With DFT (r2SCAN), we obtain for cubic Mn2CoAl [F-43m] a formation enthalpy of -0.3 eV per atom. With DFT (PBEsol), we obtain for tetragonal EuAg2Si2 [I4/mmm] a Drude plasma frequency for carriers of each spin separately of 2.6 eV, a DOS at EF per spin channel of 0.23 per eV per atom, a λep in each spin channel of 0.13 and a transport EPC parameter in each spin channel of 0.15. With DFT (r2SCAN), we obtain for tetragonal SrMnPF [P4/nmm] (temperature: 300 K) a median free path of the heat carriers of 32 nm, a median vg (heat carriers) of 2.5 km/s and a thermal-conductivity-weighted median phonon lifetime of 11 ps. Calculations on mobile holes (h⁺) in Föppl-structure Li2O2 with HSE06 + spin-orbit coupling yield a thermopower at 900 K for a doping level of 1e+18 cm⁻³ of 887 μV K⁻¹, a thermopower at 900 K for a doping level of 1e+19 cm⁻³ of 689 μV K⁻¹, a thermopower at 900 K for a doping level of 1e+20 cm⁻³ of 491 μV K⁻¹ and a thermopower at 900 K for a doping level of 1e+21 cm⁻³ of 293 μV K⁻¹.